{"compound": "Au2SiTe4", "system": "(101) film, about 10 Å thick (on the ordered crystal's own axes), with Se for the outermost Te", "method": "MVS", "DOS near EF (about ±0.2 eV) [states/eV per atom]": 0.538}
{"compound": "AuGeP2", "space_group": "I-42d, No. 122", "system": "neutral P vacancy, vs. pure elements, 32 atoms/cell", "method": "WC", "remark": "doubtful: it includes the strain energy of another functional's geometry", "E_f [eV]": 1.31}
{"compound": "Ag4CuIn3 intermetallic", "space_group": "P3m1, No. 156", "system": "neutral In vacancy (site 2 of 3), simulation box of 32 atoms", "method": "PBEsol", "remark": "doubtful", "DOS near EF (about ±0.4 eV) [states/eV per atom]": 0.268}
{"compound": "Ni9ZnGa2 intermetallic", "space_group": "P4/mmm, No. 123", "system": "neutral Ni vacancy (site 3 of 4), simulation box of 48 atoms", "method": "r²SCAN", "mean outward displacement of first-shell atoms from the defect site [Å]": -0.026, "largest displacement of a host atom [Å]": 0.041}
{"compound": "Ga", "space_group": "Cmcm", "system": "(010) surface, 4.0 Å film", "method": "r²SCAN+D3(BJ)", "workfunction [eV]": 4.61, "experiment": "Ga (Cmce): work function 4.32 eV (polycrystal, photoelectric effect)"}
{"compound": "Cu2HgGeS3Se", "space_group": "Cm", "system": "In substituting for Hg, 1 in 4", "method": "r²SCAN+D3(BJ)-ATM", "remark": "doubtful", "net spin magnetisation per cell [μB]": 0.167, "highest spin magnetic moment among all atomic sites [μB]": 0.022}
{"compound": "cadmium zinc tin oxide (Cd3ZnSn2O8)", "space_group": "Imm2, No. 44", "system": "Ga on the Sn site, site fraction 1/4", "method": "r²SCAN", "net spin magnetisation per cell [μB]": 1, "highest spin magnetic moment among all atomic sites [μB]": 0.177}
{"compound": "tantalum nickel aluminum germanide (Ta2Ni4AlGe5)", "space_group": "I4/mmm, No. 139", "method": "SCAN", "remark": "doubtful: it includes the strain energy of another functional's geometry", "mixing energy relative to TaNi2Al3 and TaNi2Ge3 in the P4/mmm structure [meV/atom]": -30.82}